Simulation summary

Q: What does HSE give for the (010) surface of CuPdBiSe3 (P212121) (7.9 Å film)?
A: The surface energy γ is 0.5 J m⁻².

Q: What does r²SCAN give for the (10-10) face of AuAg (P-3m1) (slab thickness = 9.9 Å) (remark: doubtful: the cells may differ in a second way, such as a distortion that only some of them made, so their differences needn't come from the stated change)?
A: The surface energy γ is 0.9 J m⁻².

Q: What does HSE give for the (10-10) face of IrCo<sub>5</sub> (P-62m) (slab thickness = 7.5 Å)?
A: The work function φ is 4.3 eV.

Q: What does GGA-PBEsol give for a neutral V vacancy (site 1 of 3) in V5Mn6Al (Immm) (24-atom cell) (remark: doubtful)?
A: The mean density of states in a window of roughly ±0.4 eV centred on E<sub>F</sub> is 0.695 states/eV per atom, the spin polarization near the Fermi level is -34.80 %, the net spin magnetisation per cell is 7.5 μB and the max. atomic spin moment m<sub>s</sub> is 1.359 μB.